Relaxed structures from a DFT study of the gas-phase ligand exchange TiH3Cl + SiH4 → TiH4 + SiH3Cl

They can include metastable forms and fragments. Learned potentials proposed many of the starting structures.

The reactants' complex (1 Cl, 7 H, 1 Si and 1 Ti atoms, singlet), relaxed in ωB97X-D3(BJ):
10
pbc="F F F"
Ti 0.12 -0.934 0.667
Cl 2.036 -1.727 1.406
H -0.57 -2.173 -0.2
H -0.975 -0.656 1.93
H -0.22 -0.716 -0.993
Si -0.112 1.161 -0.703
H 0.03 2.592 -0.301
H 1.169 0.595 -0.063
H -0.414 1.193 -2.151
H -1.063 0.663 0.407
